Calculated properties

* monoclinic gallium oxide, In–F complex (In_Ga–F_O), charge +1, on the Ga site with 6 O at 1.94 to 2.07 Å and the O site with 3 Ga at 1.84 to 1.94 Å, atom: Ga with 3 O at 1.80 to 1.81 Å and 1 F at 1.93 Å, 1.9 Å from the defect: DFT (r2SCAN) Ga Bader charge q (ground state) 1.94 e, change in Ga Bader charge relative to the perfect crystal 0.03 e